First-principles data

| crystal | theory | result |
|---|---|---|
| VSi2/CdSe (0001) contact | r²SCAN | interface energy 1.47 J/m² |
| TiAl/InAlAs2 (110) contact | r²SCAN | interface energy 0.281 J/m² |
| Au/Mo | r²SCAN | interface energy 0.828 J/m²; work of separation 3.09 J/m² |
| Cr/Ga2AsSb (001) contact | r²SCAN | interface energy 1.61 J/m² |
| Cu/Mo metal–metal heterointerface | r²SCAN | interface energy 1.02 J/m²; work of separation 3.59 J/m² |
| GdSi/CdZnTe2 (001) contact | r²SCAN | interface energy -0.431 J/m² |
| Sn/AlGaSb2 (001) contact | r²SCAN | interface energy 0.178 J/m² |
| Pd/AlP (001) contact | r²SCAN | interface energy -1.43 J/m² |